formula  space group  method  result
monoclinic NbP4O12  C2/c  DFT-r2SCAN  effective electron mass at 9° to the a direction 36 mₑ
monoclinic YAgRb2F6  P2_1/c  DFT-r2SCAN  effective mass of electrons at an angle of 2° to the normal of the ab plane 0.58 mₑ; conduction-band effective mass normal to that direction 0.59 mₑ
monoclinic EuPbF7  P2_1  DFT-r2SCAN  electron effective mass along the b axis 22 mₑ
monoclinic NpLi2NaO4  Cm  DFT-r2SCAN  electron effective mass along the b axis 2.0 mₑ; electron effective mass at 2° from the c axis 14 mₑ
Be2B24C  C222  DFT-r2SCAN  c-axis electron effective mass 0.48 mₑ; a-axis electron effective mass 0.84 mₑ; electron effective mass along the b axis 1.4 mₑ
orthorhombic Pa2AgCeO8  F222  DFT-r2SCAN  a-axis electron effective mass 4.8 mₑ; electron effective mass along the b axis 9.0 mₑ; c-axis electron effective mass 12 mₑ
C14H10O2N2Cl2  P-1  r²SCAN+rVV10  me* at 17° from b 2.3 mₑ; effective mass of electrons at an angle of 18° to the normal of the ab plane 8.3 mₑ; effective mass of conduction electrons along a direction inclined 6° to the reciprocal lattice vector a* 20 mₑ
rhombohedral AuNaF6  R-3  DFT-r2SCAN  me* (∥ ab) 19 mₑ; c-axis electron effective mass 17 mₑ
trigonal CrNaKO4  P3m1  DFT-r2SCAN  me* (∥ ab) 6.7 mₑ; c-axis electron effective mass 19 mₑ
trigonal TaNpNaO6  P-31c  DFT-r2SCAN  me* (∥ ab) 13 mₑ